SrFe2P2 (space group I4/mmm)
functional: r2SCAN meta-GGA
bulk modulus B_0: 62 GPa